With r²SCAN, we obtain for the (010) face of Sm3Os (space group Pnma, orthorhombic) (outermost layer Sm, subsurface SmOs) a directionally averaged tensile surface stress of 1.2 N/m. With r2SCAN+rVV10, we obtain for the (100) surface of LaCuSb2 (space group P4/nmm) (ending in LaCuSb2 over LaCuSb2) a directionally averaged tensile surface stress of 0.5 N/m. With r²SCAN, we obtain for the (001) surface of Y2SiSe (space group I41/amd) (ending in Y2SiSe over Y2SiSe) a directionally averaged tensile surface stress of 1.4 N/m. Calculations on the (23-52) face of Ag7ZnF12 (space group R-3, rhombohedral) (outermost layer F (out of Ag3ZnF4), subsurface F, F, Ag2F2, Ag3ZnF3 (out of Ag3ZnF4) and Ag2F2) with r²SCAN yield a directionally averaged tensile surface stress of 0.1 N/m. With r²SCAN, we obtain for the (110) face of LiRhIn2 (space group Fm-3m, cubic) (outermost layer LiRhIn2, subsurface LiRhIn2) a directionally averaged tensile surface stress of 1.6 N/m. Calculations on the (103) face of ErIrGe2 (space group Immm, orthorhombic) (outermost layer ErGe2, subsurface 2 Ge) with r²SCAN yield a directionally averaged tensile surface stress of 1.9 N/m. Calculations on the (112) face of La2Au4GeSi3 (space group P-4m2, tetragonal) (outermost layer AuSi, subsurface La2Au2GeSi) with r²SCAN yield a directionally averaged tensile surface stress of 1.8 N/m. Calculations on the (001) face of YMgAu4 (space group C2/m, monoclinic) (outermost layer half a layer of Mg, subsurface Au) with r²SCAN yield a directionally averaged tensile surface stress of 0.7 N/m. Calculations on the (001) face of Ba2Cu(PO4)2 (space group C2/m, monoclinic) (outermost layer O, subsurface O and Ba) with r²SCAN yield a directionally averaged tensile surface stress of 0.9 N/m. Calculations on the (001) surface of BaHfTe3 (space group Pnma) (ending in Te over Ba) with r2SCAN+rVV10 yield a directionally averaged tensile surface stress of 0.1 N/m. With r²SCAN, we obtain for the (10-11) face of FeNi3 (space group P63/mmc, hexagonal) (outermost layer FeNi, subsurface 2 Ni) a directionally averaged tensile surface stress of 2.1 N/m. With r²SCAN, we obtain for the (131) surface of CaCuSn3 (space group Cmmm) (ending in CuSn3 over 2 Ca) a directionally averaged tensile surface stress of 0.5 N/m. Calculations on the (110) face of Ti5Si4 (space group P41212, tetragonal) (outermost layer half a layer of Ti, subsurface 2 Si) with r²SCAN yield a directionally averaged tensile surface stress of 1.3 N/m. With r²SCAN, we obtain for the (100) surface of Co5Ni2 (space group C2/m) (ending in half a plane of Co over Ni, Co and Co) a directionally averaged tensile surface stress of 2.1 N/m. With r2SCAN+U, we obtain for the (01-1) surface of Mn3Fe4V6O24 (space group P-1) (ending in O over half a plane of Mn2O2 and VO2) a directionally averaged tensile surface stress of 2.6 N/m. With r²SCAN, we obtain for the (130) face of Ta3GeN (space group Cmcm, orthorhombic) (outermost layer Ge, subsurface Ta) a directionally averaged tensile surface stress of 3.7 N/m.